Sr₂AuGaS₄ in No. 25 (ISPIN = 1) was studied in r2SCAN meta-GGA, where its ΔH_f equals -1.49 eV atom⁻¹.
AgNbS₂ in No. 194 was studied in r²SCAN+rVV10, where its ΔH_f equals -0.95 eV atom⁻¹.
Within r2SCAN meta-GGA, ZrTiCr₂SnGe in No. 26 is found to have a ΔH_f of -0.30 eV atom⁻¹.
Within r2SCAN meta-GGA, SrAl2SiO3N2 in P212121 is found to have a ΔH_f of -2.55 eV atom⁻¹.
AuCr₂SbO₄ in No. 143 was studied in r²SCAN+U+rVV10, where its ΔH_f equals -1.72 eV atom⁻¹.
InGaGe2Te in C2221 was studied in r²SCAN+rVV10, where its ΔH_f equals -0.13 eV atom⁻¹.
Within r2SCAN meta-GGA, HfAg₃ in No. 59 is found to have a ΔH_f of 0.03 eV atom⁻¹.
La₃Mn₂Os₃O₁₄ in No. 5 was studied in r²SCAN+U, where its ΔH_f equals -2.35 eV atom⁻¹.
Within r2SCAN meta-GGA, KTiCd₅ in No. 2 is found to have a ΔH_f of -0.05 eV atom⁻¹.
Within r2SCAN meta-GGA, Sc₂HfN in No. 194 is found to have a ΔH_f of -1.02 eV atom⁻¹.
Experimentally, MgSiO3 (phase not stated) has a formation enthalpy of -1548 kJ/mol (298 K). MgSiO₃ in No. 4 was studied in r2SCAN meta-GGA, where its ΔH_f equals -2.94 eV atom⁻¹.
Ni₂ScNbO₆ in No. 2 was studied in r²SCAN+U, where its ΔH_f equals -2.53 eV atom⁻¹.
PdNbO₄ in No. 14 (ISPIN = 1) was studied in r2SCAN meta-GGA, where its ΔH_f equals -1.78 eV atom⁻¹.
Mg₂SeBr₂ in No. 166 was studied in r²SCAN+rVV10, where its ΔH_f equals -1.61 eV atom⁻¹.
ZrNbSi₂ in No. 127 was studied in r2SCAN meta-GGA, where its ΔH_f equals -0.72 eV atom⁻¹.
Mn₃RuGaSb₅ in No. 156 was studied in r²SCAN+rVV10, where its ΔH_f equals -0.19 eV atom⁻¹.
IrMoO₅ in No. 2 was studied in r²SCAN+rVV10, where its ΔH_f equals -1.54 eV atom⁻¹.
YRuVO₆ in No. 2 was studied in r²SCAN+rVV10, where its ΔH_f equals -2.58 eV atom⁻¹.
Within GGA-PBEsol, NiPd₃Cu₂ in No. 65 is found to have a ΔH_f of -0.04 eV atom⁻¹.
Within r²SCAN+U, NiMoO₃ in No. 2 is found to have a ΔH_f of -1.64 eV atom⁻¹.
MgInO₂ in No. 143 was studied in r2SCAN meta-GGA, where its ΔH_f equals -2.17 eV atom⁻¹.
Within r²SCAN+rVV10, AlSbO₄ in No. 113 is found to have a ΔH_f of -2.38 eV atom⁻¹.
CaZrSe₃ in No. 148 was studied in r2SCAN meta-GGA, where its ΔH_f equals -1.81 eV atom⁻¹.
Nb₃SbS₆ in No. 166 was studied in r²SCAN+rVV10, where its ΔH_f equals -1.01 eV atom⁻¹.